Relaxed structures from a DFT study of the reaction NH3(g) → NH2* + H* (dissociative adsorption; NH2 goes to the Ga atom and H to the Sb atom) at two bonded surface atoms (bare Ga and bare Sb) on clean GaSb(110)

They can include metastable forms and reference structures, such as a clean host or a free molecule. Learned potentials proposed many of the starting structures, and made any amorphous part.

A slab (Ga30H15NSb30), relaxed in r2SCAN+rVV10 with the first 24 atoms held:
76
Lattice="12.9505 0 0 0 12.2098 0 0 0 25" pbc="T T F"
H 2.158 3.586 6
H 6.475 3.586 6
H 10.792 3.586 6
H 2.158 9.691 6
H 6.475 9.691 6
H 10.792 9.691 6
H 0 0.906 6.123
H 4.317 0.906 6.123
H 8.634 0.906 6.123
H 0 7.011 6.123
H 4.317 7.011 6.123
H 8.634 7.011 6.123
Ga 0 0 7.404
Ga 4.317 0 7.404
Ga 8.634 0 7.404
Sb 2.158 4.579 7.404
Sb 6.475 4.579 7.404
Sb 10.792 4.579 7.404
Ga 0 6.105 7.404
Ga 4.317 6.105 7.404
Ga 8.634 6.105 7.404
Sb 2.158 10.684 7.404
Sb 6.475 10.684 7.404
Sb 10.792 10.684 7.404
Ga 2.156 2.973 9.52
Ga 6.478 2.973 9.521
Ga 10.792 2.975 9.52
Ga 2.161 9.074 9.515
Ga 6.473 9.074 9.515
Ga 10.792 9.077 9.519
Sb 8.636 1.448 9.573
Sb 12.948 1.448 9.573
Sb 4.317 1.451 9.572
Sb 4.317 7.546 9.572
Sb 8.634 7.55 9.578
Sb 0 7.55 9.577
Sb 2.156 4.471 11.714
Sb 6.479 4.471 11.714
Sb 10.793 4.47 11.716
Ga 0 6.007 11.707
Ga 4.317 5.996 11.687
Ga 8.635 6.006 11.707
Sb 2.159 10.591 11.697
Sb 6.475 10.591 11.698
Sb 10.792 10.585 11.71
Ga 0 12.119 11.703
Ga 4.317 12.126 11.705
Ga 8.634 12.12 11.702
Sb 4.317 7.531 13.813
Sb 0.014 1.46 13.854
Sb 4.317 1.483 13.85
Sb 8.62 1.46 13.854
Ga 10.792 2.984 13.939
Sb 0.006 7.563 13.854
Sb 8.628 7.562 13.854
Ga 2.18 9.088 13.895
Ga 6.454 9.089 13.896
Ga 10.791 9.094 13.923
Ga 2.158 3.029 13.966
Ga 6.476 3.028 13.965
Ga 0.008 5.562 15.543
Ga 8.627 5.562 15.544
Ga 4.318 11.685 15.513
Ga 8.65 11.665 15.528
Ga 12.936 11.665 15.528
Ga 4.318 5.797 15.787
Sb 2.165 10.378 16.247
Sb 6.47 10.378 16.248
Sb 2.177 4.304 16.293
Sb 6.458 4.302 16.292
Sb 10.793 4.274 16.278
Sb 10.793 10.357 16.288
H 3.501 7.791 17.345
H 5.136 7.795 17.339
N 4.32 7.183 17.39
H 4.324 6.726 18.297
